DFT results

compound, symmetry, case, method, remark, result
gas-phase reaction Ga(NMe2)(OiPr)2 → Ga(NMe2)(OiPr) + OiPr, -, -, a collision-limit estimate on ωB97M-V//PBE0-D3(BJ), not checked against measurements, upper bound on log10(k∞/s⁻¹) at 200 °C -21.3; upper bound on log10(k∞/s⁻¹) at 300 °C -14.1; upper bound on log10(k∞/s⁻¹) at 400 °C -9.0
α-quartz silicon(IV) oxide, No. 154, "pair made of a substitutional Ge impurity at the Si site and a substitutional P impurity at the Si site (Ge_Si–P_Si), charge 0, spin 1/2, about C1 symmetry, nucleus: O with 1 Si at 1.61 Å and 1 Ge at 1.83 Å, 1.83 Å from the atom with the most spin", r2SCAN on HSE06 geometries, this charge is never the stable one; in a test radical the isotropic part was over 25% off the all-electron value, "¹⁷O Fermi contact term -99.7 MHz; oxygen-17 anisotropic hyperfine constant b, defined by A∥ = a + 2b -31.5 MHz"
H-covered Si(001)-2×1, -, "reaction SnCl4(g) + H* → SnCl3* + HCl(g) (exchange with a surface group; the two bonds swap partners) at a surface Si atom, 2.36 nm² cell", rev-vdW-DF2//r2SCAN+rVV10, not checked against measurements; other bonds change too, "reaction energy ΔE, separated reactants → separated products -0.41 eV; reaction energy to the adsorbed product state, referenced to the separated reactants, before desorption -0.66 eV; energy needed to release the adsorbed product into the gas phase 0.25 eV"
"missing O atom with F added, near the boundary of amorphous SiO2 on amorphous InGaZnO4", -, "in the amorphous SiO2, 1.6 Å away from interface 1", HSE06, one site in one model; shallow levels aren't counted; includes a wider rearrangement of the stack, charge state stable throughout the band gap of amorphous InGaZnO4 1 e